Simulation summary

We ran r2SCAN on NaLiTe (Pnma) and found that its low-frequency dielectric constant is 10.1.
We ran r2SCAN on cubic BaZrO3 (shear strain of +1.5% between the [110] and [001] directions) and found that its low-frequency dielectric constant is 54.4. Experiment gives unstrained BaZrO3 (cubic perovskite, Pm-3m) a static permittivity of 43.
We ran r2SCAN on β-Ga2O3 (biaxial ε∥ = -1.5%, (010) plane) and found that its low-frequency dielectric constant is 10.8. When unstrained Ga2O3 (β, monoclinic, C2/m) is measured, the static permittivity is 10.
We ran PBEsol on CaTl2I4 (C2/m) (remark: doubtful: the cell's symmetry or starting geometry may have kept it from a lower structure) and found that its low-frequency dielectric constant is 12.0.
When Rb2BaMgSb2 (P-4m2) is calculated with PBEsol (remark: doubtful), the low-frequency dielectric constant is 18.5.
We ran PBEsol on Zn3MoO6 (R3) (biaxial ε∥ = +1%, (0001) plane) and found that its low-frequency dielectric constant is 29.1.
When Sr2ThLi2Se5 (C2/m) is calculated with PBEsol, the low-frequency dielectric constant is 15.9.
When AuPN2 (I-42d) is calculated with PBEsol (remark: doubtful), the low-frequency dielectric constant is 16.9.